surface scission of the Ni–CH3CH(CH3)NC(CH2)NCH(CH3)CH3 bond, Ni(CH3CH(CH3)NC(CH2)NCH(CH3)CH3)* → Ni* + CH3CH(CH3)NC(CH2)NCH(CH3)CH3*, on NiSi(111) with mixed Ni/Si termination was studied in rev-vdW-DF2, where its Ni–N distance in the transition state, breaking bond equals 2.59 Å, its TS imaginary mode frequency with a frozen slab (absolute value) equals 56 1/cm, its net QTAIM charge on the adsorbate in the transition state equals -1.51 e and its ZPE correction to E_a,fwd equals -0.03 eV.

Within rev-vdW-DF2, the reaction Ni(CH3NC(CH3)NCH2)(Me-amd)* → Ni(Me-amd)* + CH3NC(CH3)NCH2* on Al/Ni-terminated NiAl(110) (Me-amd: N,N'-dimethylacetamidinate) is found to have a Ni–N distance in the transition state, breaking bond of 2.39 Å, a TS imaginary mode frequency with a frozen slab (absolute value) of 127 1/cm, a net QTAIM charge on the adsorbate in the transition state of -2.03 e and a ZPE correction to E_a,fwd of -0.05 eV.

Within rev-vdW-DF2, the reaction Ni(CH3CH(CH2)NCHCHNCH(CH3)CH3)(iPr-dad)* → Ni(iPr-dad)* + CH3CH(CH2)NCHCHNCH(CH3)CH3* on Ni-terminated δ-Ni2Si(100) (axes b < a < c) (iPr-dad: 1,4-diisopropyl-1,4-diazabutadiene) (remark: the barrier may be too low, as DFT didn't follow the whole path) is found to have a Ni–N distance in the transition state, breaking bond of 3.01 Å, a TS imaginary mode frequency with a frozen slab (absolute value) of 39 1/cm, a net QTAIM charge on the adsorbate in the transition state of -0.76 e and a ZPE correction to E_a,fwd of -0.02 eV.